First-principles data

compound & symmetry & system & functional & remark & result \\
\hline
Ti2MoGe6 & C222 & +0.5% biaxial strain in the (001) plane & r²SCAN+SOC & - & volume per atom 15.6 Å3/atom \\
AuCoBa$_4$ & C2/m & - & HSE06 & - & calculated bandgap 0.00 eV \\
Cu$_2$NiFe & I$\bar{4}$m2 & - & PBEsol+SOC & - & net magnetic moment μ 0.85 Bohr magnetons per atom \\
Ir$_4$MnGd$_2$As$_3$ & P$\bar{4}$m2 & - & r2SCAN & - & formation energy -0.79 eV atom⁻¹ \\
Zn$_3$BeTe$_3$S & R3m & - & TPSS & doubtful: it includes the strain energy of another functional's geometry & formation energy -0.45 eV atom⁻¹ \\
Au$_5$Pt & P$\bar{6}$2m & - & r2SCAN & - & a 4.965 Å; cell length c 4.831 Å; ρ 19.00 g/cm3; average nearest-neighbor distance 2.843 Å; minimum distance from Au to its nearest neighbors 2.820 Å; distance from Au to its farthest first-shell neighbor 2.936 Å \\
HfPtS4 & P1 & at 3 GPa & r²SCAN+rVV10 & - & CBM effective mass 0.67 m_0 \\
Sn$_2$Mn$_2$U & I4/mmm & - & PBEsol+SOC & not the ground state & net magnetic moment μ 1.34 Bohr magnetons per atom \\
Zn2Pb2SnSe5 & I4/mmm & at 4 GPa & HSE06 & - & calculated bandgap 0.00 eV \\
C$_2$H$_8$ClNOGe & P$\bar{1}$ & - & r²SCAN+D3(BJ) & - & volume per atom 11.0 Å3/atom \\
Pd$_3$Ti & Pmmn & biaxially strained by +3% in the (001) plane & LAK & doubtful: the average over energy may be far from the value at the Fermi level itself, and can even change the other way & density of states within about 0.2 eV of the Fermi energy 0.536 states/eV per atom \\
Fe$_2$CaSi$_2$ & I4/mmm & - & LDA & - & calculated bandgap 0.00 eV \\
SnZrHf$_4$N$_8$ & Amm2 & - & HSE06 & - & calculated smallest valence-to-conduction band gap at the same k-point 1.406 eV \\
HgLi$_2$SiS$_3$Se & P1 & - & r2SCAN & - & volume per atom 21.7 Å3/atom \\
Ta$_3$Hf$_2$Nb$_3$C$_8$ & P2/m & - & MACE-MPA-0 (machine-learned potential) & - & B$_0$ 336 GPa \\
Hf4Pt4TlInSb2 & I-4 & - & r2SCAN & - & volume per atom 21.4 Å3/atom \\
ZnSc2GeN4 & I-42m & - & MACE-MPA-0+D3(BJ) (machine-learned potential) & - & formation energy -0.97 eV atom⁻¹ \\
Mg2HgCdSe4 & P3 & - & HSE06 & - & volume per atom 27.8 Å3/atom \\
Ag4Tl4S6TeSe & P1 & +3.6% uniaxial strain along [001], other dimensions held & PBEsol & - & ΔE vs. the undeformed cell 7.791 meV/atom; uniaxial stress (tension positive) 2.652 GPa \\
Al$_3$NAs$_2$ & P$\bar{3}$m1 & - & r2SCAN & - & ρ 4.650 g/cm3; average nearest-neighbor distance 2.398 Å; a 3.390 Å; cell length c 8.785 Å; mean distance d$_{avg}$ of the 6 nearest atoms from the N site 2.261 Å \\
S & P21/c & +1% biaxial strain in the (010) plane & rev-vdW-DF2 & doubtful & harmonic mean of the directional hole effective masses 1.503 m_0 \\
Al$_5$GaInN$_7$ & R3m & - & PBEsol & - & minimum optical phonon frequency ω$_{min}$ at the Γ point (imaginary modes negative) 60.98 cm-1; relative permittivity ε$_r$ (electronic contribution, averaged over directions) 5.278; isotropically averaged refractive index n(λ → ∞) 2.297 \\
BeMgSi$_2$As$_4$ & I$\bar{4}$ & biaxially strained by -2% in the (001) plane & mBEEF & - & harmonic mean of the directional hole effective masses 0.297 m_0; ΔE vs. the undeformed cell 6.755 meV/atom; avg. in-plane stress (+ = tension) -2.605 GPa \\
BaTiPb2O6 & P4mm & - & HSE06 & - & formation energy -2.05 eV atom⁻¹ \\